Simulation summary

Calculations on HfZr$_3$N$_4$ (P$\bar{6}$m2) (spin-orbit: if heavy) with the Boltzmann equation for a metal (on r2SCAN's electron-phonon coupling, with PBEsol's spin-orbit correction) yield a resistivity due to electron-phonon scattering at 300 K of 31.02 μΩ cm, an electrical resistivity due to phonon scattering at 300 K in the direction of highest conductivity (r²SCAN plus any spin-orbit coupling correction) of 18.71 μΩ cm, a r2SCAN electrical resistivity anisotropy ratio (max/min, including any SOC correction) of 2.47, a r2SCAN electron mean free path at 300 K, including any spin-orbit correction of 12.1 nm, an electron Drude lifetime τ$_D$ at T = 300 K from r2SCAN, with spin–orbit correction if any of 20.1 fs and a r2SCAN square-wire resistivity ρ (w = 8 nm, T = 300 K, any SOC correction included) of 32.3 μΩ cm.